First-principles data

Within PET-MAD-S 1.6+D3(BJ) (machine-learned potential), AgNO2 (Imm2) (+2.4% uniaxial strain along [100]) is found to have a lowest optical phonon at the zone centre (negative if imaginary) of 55.82 cm⁻¹.

MgLiRbF4 (P4/mmm) was studied in PBEsol, where its lowest optical phonon at the zone centre (negative if imaginary) equals -58.14 cm⁻¹.

MgCdZn4O6 (Cm) was studied in SevenNet-l3i5 (machine-learned potential), where its lowest optical phonon at the zone centre (negative if imaginary) equals 63.89 cm⁻¹.

Within SevenNet-0+D3(BJ) (machine-learned potential), WGe2SiO8 (C2/m) is found to have a lowest optical phonon at the zone centre (negative if imaginary) of 129.1 cm⁻¹.